Ga1 Mn1 Ru2 (space group R3̄m), ε_biax = -1.5% in the (101̄0) plane | DFT-HSE06 | calculated energy gap: 0.00 eV
Fe1 Mn1 (space group P6mm) | PBEsol+DMFT | calculated energy gap: 0.00 eV
Cl2 O1 S1 (space group P2₁/c), at 1 GPa | r²SCAN+D3(BJ) | calculated energy gap: 3.90 eV
Co1 Ni4 Pd2 Pt1 (space group P4/mmm) | PBEsol+DMFT | calculated energy gap: 0.00 eV
Al4 Co1 Ni2 Pt1 (space group P4mm) | PBEsol+SOC | calculated energy gap: 0.00 eV
Al1 Pt1 V1 (space group P6₃/mmc) | vdW-DF-cx | calculated energy gap: 0.00 eV
cinnabar CdTe, strained +4.5% in shear between [112̄0] and [11̄00] | DFT-HSE06 | calculated energy gap: 1.01 eV; vs observed: unstrained CdTe (zincblende, F-43m): band gap 1.49 eV (298 K, direct)
ZrMo2O8 (space group P-3m1), +1% uniaxial strain along [1-100] | r²SCAN+D3(BJ) (remark: doubtful: it relaxed to a cell whose proportions differ from the given one's by over 8%) | calculated energy gap: 3.57 eV